tetragonal Sr₄SeS₃ (P4/mmm), at 600 K by r2SCAN+rVV10 -> intragrain lattice thermal conductivity along a for a grain size of 100 nm 3.2 W m⁻¹ K⁻¹, κL ∥ b (within one 100 nm grain) 3.2 W m⁻¹ K⁻¹, c-axis lattice thermal conductivity of a single 100 nm grain 2.3 W m⁻¹ K⁻¹
tetragonal sodium thioantimonate (P4̄2₁c) by r2SCAN -> total (electronic + ionic) dielectric constant 12.7
orthorhombic Ca₂PtO₄ (Pbam), holes by r2SCAN with spin–orbit coupling (remark: The undoped crystal's own electrons and holes change the coefficient by 10 μV/K or more up to 10¹⁸ per cm³ at 900 K, and the second set's often at heavier doping and lower temperature too. Those values hang on the gap, and on giving electrons and holes the same relaxation time. r2SCAN usually makes a gap too narrow. HSE06 gives these bands a gap of 2.85 eV) -> Seebeck coefficient at 900 K and a carrier concentration of 1e+18 cm⁻³ 760 μV K⁻¹, Seebeck coefficient at 900 K and a carrier concentration of 1e+19 cm⁻³ 586 μV K⁻¹, Seebeck coefficient at 900 K and a carrier concentration of 1e+20 cm⁻³ 388 μV K⁻¹, Seebeck coefficient at 900 K and a carrier concentration of 1e+21 cm⁻³ 193 μV K⁻¹
monoclinic Ba₂V₂Te₂O₁₁ (P2₁/m) by r2SCAN -> highest longitudinal-optic (LO) polar mode frequency 993 cm-1